amorphous InGaZnO4, In atom (bonded to 4 O and 1 H; to 4 O without the defect; 2.17 Å from the defect) at interstitial H (charge -1; as H on metal; nearest metals In at 1.8 Å, Zn at 2.0 Å, In at 2.2 Å, In at 2.7 Å and Zn at 2.8 Å) / r2SCAN meta-GGA (remark: such values missed their lab check, which had only other elements; a learned potential made the glass; usually not the lowest form at this charge; the sign means little, as η is near 1) / ¹¹⁵In NMR quadrupolar coupling parameter C_Q: -284 MHz / quadrupolar asymmetry parameter ηQ: 0.95